Computed values

optB88-vdW gives Zn incorporated on the Mg sublattice in magnesium rhodium germanide Mg3Rh3Ge (R-3m) (on 1 of 12 sublattice sites) a density of states N(E) averaged over approximately EF ± 0.4 eV of 0.230 states/eV per atom.
PBEsol predicts that TaNbCr2Mo8 intermetallic (C2/m) has a density of states N(E) averaged over approximately EF ± 0.4 eV of 0.612 states/eV per atom, an arithmetic mean of the Voigt and Reuss shear moduli of 113.9 GPa, a Young's modulus (Voigt–Reuss–Hill average) of 298.2 GPa, a Γ-point frequency of the computational cell's topmost phonon branch of 288.0 cm-1, a ΔE_mix vs. Cmmm NbCrMo4 and Cmmm TaCrMo4 of -0.023 meV atom⁻¹ and a ν_VRH of 0.308.
r²SCAN predicts that LaYSeS (R3m) has a density of states N(E) averaged over approximately EF ± 0.4 eV of 0.439 states/eV per atom.
PBEsol predicts that Ag5AuCu10 intermetallic (Immm) has a density of states N(E) averaged over approximately EF ± 0.4 eV of 0.281 states/eV per atom and a ΔE_mix vs. Cmmm Au3Cu5 and Cmmm Ag3Cu5 of -0.388 meV atom⁻¹.
LDA gives Fe2CoNi5 intermetallic (Cmmm) a density of states N(E) averaged over approximately EF ± 0.4 eV of 0.893 states/eV per atom, a spin polarization around the Fermi energy of -50.37 % and a highest spin magnetic moment among all atomic sites of 2.783 Bohr magnetons.
PBEsol predicts that Y incorporated on the La sublattice in La2Rh2In intermetallic (P4/mbm) (on 1 of 12 sublattice sites) has a density of states N(E) averaged over approximately EF ± 0.4 eV of 0.648 states/eV per atom.
HSE06 predicts that a neutral Hf-site vacancy in hafnium titanium phosphide HfTi3P2 (I4mm) (periodic cell with 30 atoms) has a density of states N(E) averaged over approximately EF ± 0.4 eV of 0.512 states/eV per atom.
MS-B86bl gives Ni incorporated on the Co sublattice in Fe9Co2Pt intermetallic (P4/mmm) (on 1 of 4 sublattice sites) a density of states N(E) averaged over approximately EF ± 0.4 eV of 0.592 states/eV per atom, a spin polarization around the Fermi energy of -33.16 %, a total magnetization of the cell of 55.46 Bohr magnetons and a highest spin magnetic moment among all atomic sites of 2.830 Bohr magnetons.
PBEsol gives Rh incorporated on the Ag sublattice in α′-Ag3In (Pm-3m) (on 1 of 24 sublattice sites) (remark: doubtful: the average over energy may be far from the value at the Fermi level itself, and can even change the other way) a density of states N(E) averaged over approximately EF ± 0.4 eV of 0.338 states/eV per atom.
LDA predicts that a neutral B-site vacancy in titanium tantalum boride Ti2TaB6 (P-31m) (periodic cell with 27 atoms) has a density of states N(E) averaged over approximately EF ± 0.4 eV of 0.165 states/eV per atom.
PBEsol gives a neutral Ta antisite on the Mo site in Ta7Mo intermetallic (P-1) (periodic cell with 32 atoms) a density of states N(E) averaged over approximately EF ± 0.4 eV of 1.217 states/eV per atom.
mBEEF predicts that TiAu2 (I4/mmm) has a density of states N(E) averaged over approximately EF ± 0.4 eV of 0.516 states/eV per atom, a spin polarization around the Fermi energy of 45.31 % and a highest spin magnetic moment among all atomic sites of 0.445 Bohr magnetons.
r2SCAN+D3(BJ) gives Cd incorporated on the Zn sublattice in TiPd2Zn intermetallic (I4/mmm) (with 20% cadmium) (remark: doubtful: the average over energy may be far from the value at the Fermi level itself, and can even change the other way) a density of states N(E) averaged over approximately EF ± 0.4 eV of 0.707 states/eV per atom.
r2SCAN+SOC gives a neutral W vacancy (next to 2 Ge and 8 Si) in W2GeSi3 (P21/m) (24-atom cell) a density of states N(E) averaged over approximately EF ± 0.4 eV of 0.144 states/eV per atom.
r²SCAN gives a neutral Hg vacancy in BaHg2 (Imma) (24-atom cell) a density of states N(E) averaged over approximately EF ± 0.4 eV of 0.746 states/eV per atom.
HSE06 predicts that Ti incorporated on the Ta sublattice in TaAu4 intermetallic (C2/m) (on 1 of 6 sublattice sites) has a density of states N(E) averaged over approximately EF ± 0.4 eV of 0.511 states/eV per atom.